formula	space group	system	method	remark	result
wurtzite GaN	P63mc	Mn on Ga's site next to interstitial Li, charge +1, spin 2, about C1 symmetry, nucleus: Ga with 4 N at 1.93 to 1.96 Å, 3.01 Å from the atom with the most spin	PBEsol on HSE06 geometries	the sign means little, as η is near 1	nuclear quadrupole coupling constant (NQCC) of gallium-69 -7.29 MHz
β-Ga2O3	C2/m	Al on Ga's site next to Li on Ga's site, charge -1, spin 1/2, on the Ga site with 4 O at a mean 1.84 Å and the Ga site with 6 O at a mean 2.00 Å, about C1 symmetry, nucleus: Ga with 6 O at 1.93 to 2.09 Å, 2.01 Å from the atom with the most spin	r²SCAN on HSE06 geometries	-	nuclear quadrupole coupling constant (NQCC) of gallium-69 11.9 MHz; integrated spin magnetization in the atom's Voronoi volume -0.007 electrons